crystal & system & theory & remark & ⁷¹Ga quadrupole coupling constant (C_Q) [MHz] \\
\hline
amorphous InGaZnO4 (cooled at 270 K/ps) & Ga atom (bonded to 5 O; 3.58 Å from the defect) at an O vacancy holding two H (charge +2; as one H on metal and a hydroxyl; the missing O was bonded to 2 In and 2 Zn; nearest metals Zn at 1.7 Å, Zn at 1.9 Å, In at 2.9 Å, In at 3.4 Å and Ga at 3.5 Å) & HSE06 on r2SCAN geometries & such values missed their lab check; a learned potential made the glass; includes a lasting rearrangement of the glass & 23.1 \\